First-principles data

## an adatom of O on free-standing monolayer WSe2 (2H) under 2% biaxial compression
r²SCAN+rVV10 results
remark: the same atoms are lower as another defect; not checked against measurements
binding energy of the free neutral atom to the sheet (positive if bound): 2.35 eV